Simulation summary

[r²SCAN+rVV10 on rescaled rev-vdW-DF2 geometries] substitutional Sb at the Ni site 0.2 Å below the Al/Ni-terminated NiAl(110) surface, Sb moves off-site on relaxation (remark: the same calculation in rev-vdW-DF2 missed its lab check on pure metals): E_sub (Sb from SbH₃(g) − 3/2 H₂(g), Ni to FM bulk Ni) = -1.39 eV, segregation energy relative to the equivalent site 4.2 Å below the surface (negative if this site is favored) = -4.41 eV
[r²SCAN+rVV10 on rescaled rev-vdW-DF2 geometries] Ge in place of one Rh atom 1.8 Å below the Rh(100) surface (remark: the same calculation in rev-vdW-DF2 missed its lab check on pure metals): E_sub (Ge replacing Rh, solid Ge and Rh as references) = -0.90 eV, segregation energy relative to the equivalent site 3.7 Å below the surface (negative if this site is favored) = -0.22 eV
[RPBE on r²SCAN geometries] Au on W's site in amorphous W2C, mean over sites (remark: not checked against measurements; a learned potential made the glass): E_f of the substitutional defect relative to bulk Au and bulk W = 1.53 eV
[BEEF-vdW on rescaled rev-vdW-DF2 geometries] Nb_W in W(110) (site depth 2.2 Å) (remark: the same calculation in rev-vdW-DF2 missed its lab check on pure metals): E_sub (Nb replacing W, solid Nb and W as references) = -0.37 eV, segregation energy relative to the equivalent site 4.4 Å below the surface (negative if this site is favored) = 0.01 eV
[r²SCAN+rVV10 on rescaled rev-vdW-DF2 geometries] substitutional C at the Rh site 0.2 Å below the Al/Rh-terminated RhAl(110) surface, C moves off-site on relaxation (remark: the same calculation in rev-vdW-DF2 missed its lab check on pure metals): ΔE_sub for C replacing Rh, with μ(C) = E(CH₄, gas) − 2 E(H₂, gas) and μ(Rh) = E(solid Rh) per atom = 5.59 eV, segregation energy relative to the equivalent site 4.3 Å below the surface (negative if this site is favored) = -1.60 eV
[BEEF-vdW on rescaled rev-vdW-DF2 geometries] Si-terminated ZrSi₂(021) with one Zr atom 4.3 Å below the surface replaced by B, axes c < a < b, B relaxes off the site (remark: the same calculation in rev-vdW-DF2 missed its lab check on pure metals; metastable, as a structure with a displaced host atom lies lower): energy change on replacing one zirconium atom with boron drawn from gaseous BH₃ less 3/2 H₂, the removed atom going to solid zirconium = 4.24 eV
[BEEF-vdW on rescaled rev-vdW-DF2 geometries] substitutional Hf on the Rh site 3.3 Å below the Si-terminated (011) surface of MnP-type RhSi, lattice constants ordered b < a < c (remark: the same calculation in rev-vdW-DF2 missed its lab check on pure metals): E_sub (Hf replacing Rh, solid Hf and Rh as references) = 1.13 eV
[BEEF-vdW on rescaled rev-vdW-DF2 geometries] substitutional Cu on one Si site 1.5 Å below the Si-terminated IrSi(011) surface, lattice constants ordered b < a < c (remark: the same calculation in rev-vdW-DF2 missed its lab check on pure metals): E_sub (Cu replacing Si, solid Cu and Si as references) = 2.39 eV, segregation energy relative to the equivalent site 4.5 Å below the surface (negative if this site is favored) = -0.12 eV
[rev-vdW-DF2] aluminum replacing one titanium atom 0.6 Å below the C54 TiSi₂(131) surface terminated by silicon and titanium, c > b > a cell setting (remark: this method missed its lab check on pure metals): E_sub (Al replacing Ti, solid Al and Ti as references) = 2.00 eV, segregation energy relative to the equivalent site 4.6 Å below the surface (negative if this site is favored) = -0.69 eV
[BEEF-vdW on rescaled rev-vdW-DF2 geometries] substitutional Ge at the Si site 0.6 Å below the Co/Si-terminated CoSi(100) surface (remark: the same calculation in rev-vdW-DF2 missed its lab check on pure metals; the clean slab may be magnetic): E_sub (Ge replacing Si, solid Ge and Si as references) = 0.56 eV
[rev-vdW-DF2] Br in place of one Pt atom 4.6 Å below the Pt(111) surface (remark: this method missed its lab check on pure metals): formation energy of substitutional Br on the Pt site relative to HBr(g) − 1/2 H₂(g) and Pt(s) = 2.84 eV
[BEEF-vdW on rescaled rev-vdW-DF2 geometries] substitutional P at the Ti site 3.1 Å below the Si/Ti-terminated TiSi(210) surface, axes b < c < a, P relaxes off the site (remark: the same calculation in rev-vdW-DF2 missed its lab check on pure metals; metastable, as a structure with a displaced host atom lies lower): energy change on replacing one titanium atom with phosphorus drawn from gaseous PH₃ less 3/2 H₂, the removed atom going to solid titanium = 2.81 eV, segregation energy relative to the equivalent site 5.1 Å below the surface (negative if this site is favored) = -0.60 eV
[rev-vdW-DF2] Ru replacing one Si atom in the outermost atomic layer of the Si-terminated (112) surface of tetragonal WSi₂, Ru moves off-site on relaxation (remark: this method missed its lab check on pure metals): E_sub (Ru replacing Si, solid Ru and Si as references) = 1.28 eV, segregation energy relative to the equivalent site 4.4 Å below the surface (negative if this site is favored) = -1.11 eV
[BEEF-vdW on rescaled rev-vdW-DF2 geometries] one B atom filling a monovacancy 1.2 Å beneath the Cu(110) surface, B relaxes off the site (remark: the same calculation in rev-vdW-DF2 missed its lab check on pure metals; a whole plane shifted sideways, so it may depend on the slab's size): energy change on replacing one copper atom with boron drawn from gaseous BH₃ less 3/2 H₂, the removed atom going to solid copper = 0.63 eV
[r²SCAN+rVV10 on rescaled rev-vdW-DF2 geometries] substitutional Ge at the Si site 1.6 Å below the Ni/Si-terminated NiSi(010) surface, lattice constants ordered b < a < c (remark: the same calculation in rev-vdW-DF2 missed its lab check on pure metals): E_sub (Ge replacing Si, solid Ge and Si as references) = 0.58 eV, segregation energy relative to the equivalent site 5.0 Å below the surface (negative if this site is favored) = 0.09 eV
[rev-vdW-DF2] Ge in place of one Sc atom in the top plane of the Sc-terminated ScSi(010) surface, axes c < a < b (remark: this method missed its lab check on pure metals; run without spin, though it may be magnetic): E_sub (Ge replacing Sc, solid Ge and Sc as references) = 1.94 eV
[BEEF-vdW on rescaled rev-vdW-DF2 geometries] Si-terminated CoSi₂(111) with one Co atom 0.7 Å below the surface replaced by C (remark: the same calculation in rev-vdW-DF2 missed its lab check on pure metals; the thin clean slab is slightly more stable with its upper planes slid): ΔE_subst with CH₄(g) → C + 2 H₂(g) as the C source and ferromagnetic Co(s) as the Co sink = 4.00 eV, segregation energy relative to the equivalent site 3.8 Å below the surface (negative if this site is favored) = -0.34 eV
[BEEF-vdW on rescaled rev-vdW-DF2 geometries] Cu-doped stepped Mo(321) (one substitutional dopant in the top plane) (remark: the same calculation in rev-vdW-DF2 missed its lab check on pure metals; run without spin, though it may be magnetic): E_sub (Cu replacing Mo, solid Cu and Mo as references) = -0.32 eV, segregation energy relative to the equivalent site 4.0 Å below the surface (negative if this site is favored) = -1.40 eV
[r²SCAN+rVV10 on rescaled rev-vdW-DF2 geometries] Ag_Ta in Ta(110) (site depth 2.2 Å) (remark: the same calculation in rev-vdW-DF2 missed its lab check on pure metals): E_sub (Ag replacing Ta, solid Ag and Ta as references) = 1.33 eV, segregation energy relative to the equivalent site 4.6 Å below the surface (negative if this site is favored) = 0.58 eV
[RPBE on rescaled rev-vdW-DF2 geometries] one Ni atom filling a single Si vacancy in the top atomic layer of the Si-terminated (101̄2) facet of TaSi₂, Ni moves off-site on relaxation (remark: the same calculation in rev-vdW-DF2 missed its lab check on pure metals): Ni-for-Si replacement energy (reference states: ferromagnetic solid for Ni, elemental solid for Si) = 1.18 eV, segregation energy relative to the equivalent site 4.2 Å below the surface (negative if this site is favored) = 0.22 eV
[RPBE on rescaled rev-vdW-DF2 geometries] one Sb atom replacing one Al atom 4.7 Å under the Al-terminated (001) face of theta-phase CuAl₂ (remark: the same calculation in rev-vdW-DF2 missed its lab check on pure metals): energy change on replacing one aluminum atom with antimony drawn from gaseous SbH₃ less 3/2 H₂, the removed atom going to solid aluminum = -0.07 eV
[r²SCAN+rVV10 on rescaled rev-vdW-DF2 geometries] B_Ir in Ir(100) (site depth 3.8 Å), B moves off-site on relaxation (remark: the same calculation in rev-vdW-DF2 missed its lab check on pure metals; the real surface reconstructs, unlike this one): energy change on replacing one iridium atom with boron drawn from gaseous BH₃ less 3/2 H₂, the removed atom going to solid iridium = 0.64 eV
[BEEF-vdW on rescaled rev-vdW-DF2 geometries] O in place of one Si atom 4.5 Å below the Si-terminated hexagonal MoSi2(10-11) surface, O relaxes off the site (remark: the same calculation in rev-vdW-DF2 missed its lab check on pure metals): energy to replace one silicon atom with oxygen, using gaseous H₂O minus H₂ as the source and solid silicon as the sink = 3.22 eV
[RPBE on rescaled rev-vdW-DF2 geometries] Al in place of one Co atom 4.1 Å below the Al/Co-terminated CoAl(110) surface (remark: the same calculation in rev-vdW-DF2 missed its lab check on pure metals): Al_Co defect formation energy (μ_Al from solid Al, μ_Co from ferromagnetic bulk Co) = 1.64 eV